{"formula": "HfSnMoO6", "sg": "P42nm", "xc": "r2SCAN", "hole eff. mass (ab plane) [mₑ]": 7.1}
{"formula": "Rb2Sc2PaSe6", "sg": "C2/m", "xc": "r2SCAN+rVV10", "hole effective mass at 2° from the a axis [mₑ]": 40}